{"compound": "hydroxylated α-cristobalite SiO₂(101) (single silanols, 4.9 OH/nm²)", "system": "O atom (in C3H8ClOSi; bonded to H and Si; accepting an H bond from O, donating an H bond to O) of the adsorbed product of the step O-Si(nPr)Cl2* + H2O → O-Si(nPr)Cl(OH)* + HCl (earlier: Si(nPr)Cl3 binds at O-H and loses Cl as HCl), at a coverage of 0.61/nm²", "method": "PBEsol ΔSCF on r²SCAN+rVV10 geometries", "remark": "not checked against measurements; the product may have lower forms", "O 1s core-level shift with respect to O bound to 2 H atoms in gaseous H₂O [eV]": -1.67}